First-principles data

| Formula | Symmetry | System | Theory | Remark | Result |
|---|---|---|---|---|---|
| N on C's site near the interface of SiO2 on the polar faces of 4H-SiC | - | 3.9 Å into the 4H-SiC from interface 1, the Si face, (0001), of 4H-SiC against SiO2 | hybrid DFT (HSE06) | one site in one model; a metastable level; this method missed its lab check | Fermi level above the 4H-SiC VBM at which charge states 0 and -1 have equal formation energy 3.08 eV |
| the gas-phase addition WOCl4 + HF → W(OH)Cl4F | - | - | PW6B95-D3(BJ)//ωB97X-D3(BJ) | not checked against measurements | 298 K activation enthalpy for the singlet channel measured from the separated-reactant asymptote 74.2 kJ mol⁻¹ |
| HfZrO4 | Pc | La on Zr's site next to a vacancy of O, on the O site with 1 Hf + 2 Zr neighbours at a mean 2.11 Å, net spin 0 μB at charge -1 and 1 μB at charge -2 | hybrid DFT (HSE06) | one charge is never the lowest (negative U) | (-/2-) CTL above the VBM 5.25 eV; (-/2-) CTL below the CBM 0.37 eV |
| 3C-silicon carbide | - | V(Si)-Te(Si) complex, minimum-energy geometry along the jump path | DFT (r2SCAN) | a rival form or path lies close; not checked against measurements | lowest eigenvalue of the elastic dipole tensor in charge state +1, with the Fermi level at the VBM (positive for lattice expansion) -23.6 eV; intermediate principal value of the elastic dipole tensor (positive = expansive) for charge state +1, Fermi level at the VBM 4.8 eV; maximum eigenvalue of the elastic dipole tensor P_ij for q = +1 and E_F = E_VBM (positive = expansive) 13.3 eV |
| gaseous SbCl2(OEt) | - | name: dichloro(ethoxo)antimony | binary-encounter-Bethe (BEB) theory on G0W0 levels//ωB97X-D3(BJ) | not checked against measurements | electron ionization (EI) cross-section peak energy 70 eV |
| Si(100)-(2×1):F with one F per dimer Si atom | - | one impact of a neutral 50 eV Ar atom, incidence normal to the surface, impact site 0.1 Å from the uppermost Si atom, passing 0.59 Å from F sitting 1.5 Å above the top and 0.10 Å from Si sitting at the top, target at 0 K | r2SCAN molecular dynamics | not checked against measurements; one trajectory, not a mean | kinetic energy of the scattered Ar 1.08 eV; final-to-initial energy ratio of scattered Ar 2.2 %; θ_f (scattered Ar, from normal) 29 °; angle between the incident and final velocities of the scattered Ar 151 ° |
| CH2CH2OH on Rh(111) at an initial Cp coverage of 1.9 nm⁻² | - | supercell area of 1.57 nm² | r2SCAN+rVV10//rev-vdW-DF2 | the same calculation in rev-vdW-DF2 missed its lab check on clean surfaces; the slab's lower magnetic state isn't used | ΔE_f (vs. CH4(g), H2O(g), H2(g)) 1.54 eV |
| CpRu(CO)2Et* → CpRu(CO)2(CHCH3)* + H* on Ru(0001) with 3.1 C2H5 per nm² preadsorbed | - | supercell area of 1.59 nm² | optB88-vdW//rev-vdW-DF2 | the same calculation in rev-vdW-DF2 missed its lab check on clean surfaces' barriers; the barrier may be too high, as the path starts above the reactants' lowest state; any barrier to entering the layer is left out | saddle-point energy with respect to the gaseous reactant -2.06 eV |
| non-crystalline In–Ga–Zn oxide with [In]:[Ga]:[Zn] = 1:4:1 | - | O atom (bonded to 2 Ga and 1 Zn; 3.05 Å from the defect) at an O vacancy (charge +2; the missing O was bonded to 2 Ga and 1 Zn; nearest metals Ga at 2.1 Å, Ga at 2.4 Å, Ga at 2.8 Å, Ga at 3.0 Å and Zn at 3.2 Å) | LAK on r2SCAN geometries | such values missed their lab check; a learned potential made the glass | nuclear quadrupole coupling constant C_Q of ¹⁷O 5.44 MHz |
| titanium nitride (TiN) | Fm-3m, no. 225 | unsupported nanowire of diameter 1.84 nm with its axis along [110], made, longitudinal transport at 300 K, one 84-atom Ti42N42 unit per period | PBEsol on rescaled r2SCAN geometries | not checked against measurements; the k-mesh may miscount a channel | ballistic conductance G with a rigid -0.2 eV shift of the Fermi level 10.8 G₀; ballistic conductance G with a rigid -0.1 eV shift of the Fermi level 11.4 G₀; ballistic conductance G with a rigid +0.1 eV shift of the Fermi level 14.2 G₀; ballistic conductance G with a rigid +0.2 eV shift of the Fermi level 14.3 G₀ |
| alpha-gallium nitride | - | Si(Ga)-Mn(Ga) complex, charge +1, Cs symmetry, local vibrational mode: the 8th highest of 8, in a phonon gap | DFT (r2SCAN) | - | mode kinetic energy fraction on the defect Si 0.36; modal KE fraction (N neighbour, 1.75 Å from defect Si) 0.13; modal KE fraction (N neighbour, 1.79 Å from defect Si) 0.11; kinetic energy fraction of the mode localized on a Ga atom near the defect 0.06; fractional contribution to the mode's kinetic energy from the larger contributor of 2 nitrogen atoms 1.78 Å from the defect's silicon 0.03; fraction of the mode's kinetic energy on an N atom 1.78 Å from the defect's Si (smaller fraction of 2 such atoms) 0.03 |
| BHF adsorbed on Ir(100) | - | - | rev-vdW-DF2 | this method missed its lab check; some starts fell apart, so it may be short-lived | ΔE_f (vs. BH3(g), HF(g), H2(g)) -2.60 eV |
| pristine AlN(10-10) | - | surface N atom (bonded to 3 Al, and to Mo of the adsorbate; level with the adsorbate-free surface's top heavy atom) beside reacted MoF6 (split into F4Mo (on Al and N) and 2 × F (on Al)), surface coverage 1.08 nm⁻² | r2SCAN ΔSCF on r2SCAN+rVV10 geometries | its lab check passed, but had no case like this; other products may be lower; less sure, as electrons probably drifted into a level that the hole pulls down | binding energy E_b of the nitrogen 1s level with respect to the vacuum level of the surface without adsorbates (calibrated to one measured line) 402.13 eV; N 1s binding energy shift relative to the substrate peak 1.02 eV; final-state contribution to the N 1s core-level shift relative to the substrate peak -0.44 eV |
| interstitial H near the interface of ZrO2/SiO2 on Si(001) | - | 2.0 Å into the amorphous ZrO2 from interface 3, the second interface of SiO2 with ZrO2, bonded to 1 O at charge +1, bonded to 2 Zr at charge -1, Fermi level at the VBM of Si, against H2 molecules | DFT (r2SCAN) | one site in one model; not converged with the cell's size; its depth differs with its charge; not checked against measurements | formation energy (q = -1) 0.48 eV |
| gaseous WCp(CO)2 | - | name: dicarbonyl(cyclopentadienyl)tungsten | G0W0@ωB97X-D3(BJ)//ωB97X-D3(BJ) | not checked against measurements; a ground state's spin is unsure | E_B of occupied level 13 (numbered from the HOMO, degenerate levels grouped) 14.9 eV; E_B of occupied level 14 (numbered from the HOMO, degenerate levels grouped) 15.0 eV; E_B of occupied level 15 (numbered from the HOMO, degenerate levels grouped) 15.0 eV; E_B of occupied level 16 (numbered from the HOMO, degenerate levels grouped) 15.3 eV; E_B of occupied level 17 (numbered from the HOMO, degenerate levels grouped) 15.6 eV; E_B of occupied level 18 (numbered from the HOMO, degenerate levels grouped) 18.0 eV |
| monoclinic hafnia | P2_1/c, no. 14 | Al(Hf)-Al(Hf) complex, total magnetic moment 2 μB for q = +2 and 1 μB for q = +1 | DD-r2SCAN | the same atoms are lower as another defect; the host also self-traps holes; such values missed their lab check | vertical photoionisation energy for hole release from charge state +2 2.44 eV |
| amorphous-phase InGaZnO4 | - | O atom (bonded to 1 In, 1 Ga and 1 Zn; 3.31 Å from the defect) at an O vacancy holding one H (charge -1; as H on metal; the missing O was bonded to 2 In and 2 Zn; nearest metals Zn at 1.8 Å, Zn at 2.0 Å, In at 2.1 Å, In at 2.6 Å and Zn at 3.8 Å) | LAK on r2SCAN geometries | such values missed their lab check; a learned potential made the glass; it may ionize in a larger cell; metals trap two of the electrons, and in HSE06 such forms are almost never as stable as charge +1 | nuclear quadrupole coupling constant C_Q of ¹⁷O 4.57 MHz |
| non-crystalline In–Ga–Zn oxide with [In]:[Ga]:[Zn] = 2:1:3 | - | Ga atom (bonded to 5 O; 2.67 Å from the defect) at interstitial H (charge -1; as a hydroxyl; nearest metals Zn at 2.5 Å, Ga at 2.7 Å, Zn at 2.7 Å, In at 2.9 Å and In at 2.9 Å) | HSE06 on r2SCAN geometries | such values missed their lab check; a learned potential made the glass; it may ionize in a larger cell; metals trap two of the electrons, and in HSE06 such forms are almost never as stable as charge +1; includes a lasting rearrangement of the glass; the sign means little, as η is near 1 | ⁷¹Ga quadrupolar coupling constant C_Q -12.4 MHz |
| the reactant complex of the gas-phase abstraction Sc(N(CH3)2)3 + O → Sc(CH3NCH2)(N(CH3)2)2 + OH | - | triplet | ωB97X-D3(BJ) | - | S − S(separated reactants) at 298 K and 1 bar -108.2 J/(mol K); length of the extra scandium-oxygen bond connecting the two reaction partners 1.99 Å; Mayer bond order of the additional Sc–O bond between the two reactants 0.90; Hirshfeld fragment charge (first reactant) 0.35 e; total spin population on the atoms of the first reactant 1.07 |
| YCl2⁺ + tBu + 2 e⁻ dissociative-ionization channel of e⁻ + Y(tBu)Cl2 in the gas phase | - | - | CCSD(T)//ωB97X-D3(BJ) | not checked against measurements | thermochemical threshold at 0 K 9.23 eV |
| GaMe3 adsorbed on amorphous Si3N4 with 4.3 F and 4.3 NH per nm² | - | molecular adsorbate, areal density 0.86 nm⁻² | HSE06-D3//r2SCAN+rVV10 | not checked against measurements; one small patch, and a learned potential made the glass; the surface is metastable, as it has a lower form | adsorption energy (negative if bound) -0.86 eV |
| OC(O)CHC(O)O* + O* → OC(O)CC(O)O* + OH* on Pt(111) | - | - | harmonic transition-state theory on r2SCAN+rVV10//rev-vdW-DF2 | the same calculation in rev-vdW-DF2 missed its lab check on barriers | lg(k_f/s⁻¹) at 200 °C, site-normalised, unit coverages -3.3; lg(k_f/s⁻¹) at 300 °C, site-normalised, unit coverages -0.4; lg(k_f/s⁻¹) at 400 °C, site-normalised, unit coverages 1.6; 300 °C reverse rate constant per site at unit coverages, log10(k/s⁻¹) 1.3 |
| tungsten(VI) oxide (WO3) | P2_1/c, no. 14 | Er(W), Δμ_i = 0 for all elements, relative to the elemental phases | rev-vdW-DF2 with HSE06 band edges | the guest's 4f shell is frozen; not checked against measurements | E_form (E_F at midgap) 2.36 eV; ground-state defect charge for E_F − E_V = E_g/2 -3 e |
| luzonite Ga0.75Al0.25As | - | Re(Ga), ordered phase of the alloy | r2SCAN with HSE06 band edges | a charge may not be stable | most positive stable charge 2 e; lowest stable charge state q -1 e |
| polar orthorhombic (Pca21) Hf0.5Zr0.5O2 with Ba on 6.25% of the cation sites and Ta on 12.5% of the cation sites | - | stress-free, one quasi-random Hf13Zr13Ta4Ba2O64 cell, uniform polarization reversal with the polar and spacer layers swapping roles | r2SCAN+rVV10 | this method missed its lab check; another path to the same state is lower; real films switch at far lower fields | E_c,int from the path's maximum slope, forward direction 11.5 MV/cm; E_c,int from the path's maximum slope, backward direction 9.9 MV/cm |
| bare bixbyite Y2O3(111) | - | recoil ejection of O from the surface, O knocked outward at 0° to the surface normal, starting 1.36 Å below the highest atom, 4 O-Y bonds to the substrate, 1.94 nm² supercell at 0 K | r2SCAN molecular dynamics | not checked against measurements | estimated asymptotic outward kinetic energy of O for an initial recoil energy of 11.09 eV 0.48 eV; estimated asymptotic outward kinetic energy of O for an initial recoil energy of 13.62 eV 3.23 eV |
| 2×1-reconstructed clean Ge(001) | - | reaction H2Se(g) → SeH* + H* (dissociative adsorption) at neighbouring atoms of two dimers in one row (bare Ge and bare Ge), 2.56 nm² supercell | RPBE//r2SCAN+rVV10 | not checked against measurements | pre-reaction adsorption energy, negative when bound -0.32 eV; energy change on going from the separated reactants to the product -1.02 eV |
| titanium (Ti) | P6_3/mmc, no. 194 | freestanding 1.11-nm-thick (10-11)-oriented thin film, 10 atomic layers, both surfaces Ti-terminated and cleaved 0.37 Å above the next layer, T = 300 K, transport along [11-2-3] | PBEsol on rescaled r2SCAN geometries | not checked against measurements; functionals differ widely on its moments | ballistic-limit G/W (chemical potential shift Δμ = -0.2 eV) 4.59 G₀/nm; ballistic-limit G/W (chemical potential shift Δμ = -0.1 eV) 4.10 G₀/nm; ballistic-limit G/W (chemical potential shift Δμ = +0.1 eV) 4.21 G₀/nm; ballistic-limit G/W (chemical potential shift Δμ = +0.2 eV) 3.92 G₀/nm |
| SiBr2CH3 adsorbed on Sc/Si-terminated ScSi(010) (axes c < a < b) | - | - | rev-vdW-DF2 | some starts fell apart, so it may be short-lived | longest intra-adsorbate Si-Br bond length 2.69 Å |
| a-InZnO (In:Zn = 2:1) | - | O atom (bonded to 2 In and 1 Zn; 2.89 Å from the defect) at an O vacancy holding one H (charge +1; as H on metal; the missing O was bonded to 4 In; nearest metals In at 1.9 Å, In at 2.4 Å, In at 2.4 Å, In at 2.8 Å and Zn at 3.5 Å) | LAK on r2SCAN geometries | such values missed their lab check; a learned potential made the glass | nuclear quadrupole coupling constant C_Q of ¹⁷O 5.02 MHz |
| amorphous Ga2O3 | - | O atom (bonded to 3 Ga; 3.15 Å from the defect) at interstitial H (charge +1; as a hydroxyl; nearest metals Ga at 2.4 Å, Ga at 2.5 Å, Ga at 3.0 Å, Ga at 3.1 Å and Ga at 3.2 Å) | DFT (r2SCAN) | such values missed their lab check; a learned potential made the glass | nuclear quadrupole coupling constant C_Q of ¹⁷O 4.71 MHz; asymmetry parameter η of the electric field gradient tensor 0.82 |
| monolayer WSe2 | - | etch step Cl2(g) → Cl (held as an anion, near the surface but with no covalent bond to it) + Cl (on 1 Se) (Cl2 breaking its Cl-Cl bond), 1.51 nm² cell | transition-state theory on RPBE//r2SCAN+rVV10 | not checked against measurements | log10 of the reaction rate per free site in s⁻¹ from the gas phase at 1 Torr and 25 °C -21.2; log10 of the reaction rate per free site in s⁻¹ from the gas phase at 1 Torr and 250 °C -10.9; log10 of the reaction rate per free site in s⁻¹ from the gas phase at 1 Torr and 600 °C -5.3 |